Simulation summary

1. a-SiO$_{2}$ with a surface OH coverage of 4.1 per nm², reaction O-H* + Ru(dmbd)(CO)3 → O-Ru(CO)3(dmbd·H)* (Ru(dmbd)(CO)3 = tricarbonyl(2,3-dimethylbutadiene)ruthenium) at a full inhibitor layer of trimethoxy(propyl)silane (bound by Si(nPr)(OMe)3 + H* → SiC5H13O2* + CH4O; 2.8 per nm²), at a gas pressure of 10 Pa, in a 1.45 nm² simulation cell: transition-state theory on rev-vdW-DF2//r2SCAN+rVV10 (remark: not checked against measurements; from a constrained structure, not a true saddle; one patch of a glass that a learned potential made; the slab has a lower form; with estimated vibrations) lg(k/s⁻¹) for the reaction starting from the adsorbed state, 250 °C -43.4
2. a-Si$_{3}$N$_{4}$ with 4.3 NH$_{2}$/nm² and 4.3 NH/nm², reaction Mo(CO)6 → MoC6O6(NH2)* (in which the surface's Si-N bond parts, with what it took from the surface in brackets) at a full inhibitor layer of 2,2,6,6-tetramethyl-3,5-heptanedione (enol) (bound by Hthd + NH2* → C11H19O2* + NH3; 1.7 per nm²), less one molecule per cell,, at a gas pressure of 10 Pa, in a 1.16 nm² simulation cell: transition-state theory on HSE06-D3(BJ)//r2SCAN+rVV10 (remark: not checked against measurements; its edge-sharing tetrahedra may be unusually reactive; one patch of a glass that a learned potential made; the reference layer relaxed to a lower form; the slab has a lower form; with estimated vibrations) lg(k/s⁻¹) for the reaction starting from the adsorbed state, 250 °C -3.1
3. a-HfO$_{2}$ with a surface OH coverage of 6.7 per nm², reaction [C4H9O3P]H* + Hf(NMe2)4 → [C4H9O3P]Hf(NMe2)3* + HNMe2 (Hf(NMe2)4 = tetrakis(dimethylamido)hafnium) at a full inhibitor layer of butylphosphonic acid (bound by BuPO3H2 + OH* → PC4H10O3* + H2O; 3.3 per nm²), less one molecule per cell,, at a gas pressure of 10 Pa, in a 1.19 nm² simulation cell: transition-state theory on rev-vdW-DF2//r2SCAN+rVV10 (remark: not checked against measurements; from a constrained structure, not a true saddle; one patch of a glass that a learned potential made; the top may be a constrained point on the way into the layer; the true top may be higher; with estimated vibrations) lg(k/s⁻¹) for the reaction starting from the adsorbed state, 250 °C 2.9